Simulation summary

According to rev-vdW-DF2, an ordered monolayer of the carboxylic acid C13H23F3O2 (R-COOH → RCOO* + ½ H2, R = 12,12,12-trifluorododecyl) on adsorbate-free Co(0001) surface (3.17 molecules/nm², 1 per cell) (remark: not checked against measurements) has a reaction energy per molecule (from the uncoated surface and the gas, negative if favourable) of -1.94 eV, a reaction energy per area (from the uncoated surface and the gas, negative if favourable) of -6.1 eV/nm² and a work function of the uncoated surface of 5.23 eV.

According to r2SCAN+rVV10 on rev-vdW-DF2 geometries, an ordered monolayer of the carboxylic acid C12H24O2 (R-COOH → RCOO* + ½ H2, R = undecyl) on adsorbate-free Ag(111) surface (3.97 molecules/nm², 2 per cell) (remark: not checked against measurements) has a reaction energy per molecule (from the uncoated surface and the gas, negative if favourable) of -1.30 eV and a work function of the uncoated surface of 4.53 eV.

At the rev-vdW-DF2 level, an ordered monolayer of the thiol C7H8S (R-SH → RS* + ½ H2, R = benzyl) on adsorbate-free Al(111) surface (4.84 molecules/nm², 2 per cell) (remark: not checked against measurements; a thicker slab binds a little more weakly) shows a reaction energy per molecule (from the uncoated surface and the gas, negative if favourable) of -1.54 eV and a reaction energy per area (from the uncoated surface and the gas, negative if favourable) of -7.5 eV/nm².

According to optB88-vdW on rev-vdW-DF2 geometries, an ordered monolayer of the amine C10H6F17N (R-NH2 → RNH2*, R = 1H,1H,2H,2H-perfluorodecyl) on uncoated GaN(10-10) substrate (2.03 molecules/nm², 1 per cell) (remark: not checked against measurements; protons moved, so the layer isn't quite the equation's product) has a reaction energy per molecule (from the uncoated surface and the gas, negative if favourable) of -3.35 eV.

At the r2SCAN+rVV10 on rev-vdW-DF2 geometries level, an ordered monolayer of the thiol C6H6S (R-SH → RS* + ½ H2, R = phenyl) on bare Ir(111) (4.49 molecules per nm², 2 per cell) (remark: not checked against measurements; a thicker slab probably binds a little more strongly) shows a reaction energy per molecule (from the uncoated surface and the gas, negative if favourable) of -1.92 eV.

At the r2SCAN+rVV10 on rev-vdW-DF2 geometries level, an ordered monolayer of the alcohol C12H26O (R-OH → RO* + H*, R = dodecyl, H* on a surface anion) on adsorbate-free rutile-type GeO2(110) (2.8 molecules/nm², 1 per cell) (remark: not checked against measurements; sensitive to the slab's thickness) shows a reaction energy per molecule (from the uncoated surface and the gas, negative if favourable) of -2.63 eV.

At the BEEF-vdW on rev-vdW-DF2 geometries level, an ordered monolayer of the phosphonic acid C10H6F17O3P (R-PO(OH)2 → RPO3H* + H*, R = 1H,1H,2H,2H-perfluorodecyl, H* on a surface anion) on bare tetragonal SrTiO3(001), TiO2-ended (3.3 molecules per nm², 1 per cell) (remark: not checked against measurements) shows a reaction energy per molecule (from the uncoated surface and the gas, negative if favourable) of -3.44 eV.

At the BEEF-vdW on rev-vdW-DF2 geometries level, an ordered monolayer of the silanetriol C11H24O3Si (O-H* + R-Si(OH)3 → O-Si(OH)2R* + H2O, R = undec-10-enyl) on 4H-SiC(0001), with one OH on each top Si atom (4.07 molecules per nm², 1 per cell) (remark: not checked against measurements; on the hexagonally stacked one of this polytype's two terraces; the silanes aren't cross-linked) shows a reaction energy per molecule (from the uncoated surface and the gas, negative if favourable) of -0.61 eV.